Simulation summary

r2SCAN+D3(BJ) predicts that Sc₄PdCu₂Ga (space group R3̄m) has a mean density of states in a window of roughly ±0.4 eV centred on E_F of 0.642 states/eV per atom.

PBEsol predicts that CeSi₂ (space group I4₁/amd) has a mean density of states in a window of roughly ±0.4 eV centred on E_F of 2.002 states/eV per atom.

HSE06 predicts that Co₂CuSi₂ (space group P4/mbm) has a mean density of states in a window of roughly ±0.4 eV centred on E_F of 0.209 states/eV per atom.

HSE12s predicts that La8Bi2As3PTe2 (space group C2/m) has a mean density of states in a window of roughly ±0.4 eV centred on E_F of 0.281 states/eV per atom and a mixing energy relative to La₄BiAs₂Te and La₄BiP₂Te in the P2/m structure of 0.550 meV atom⁻¹.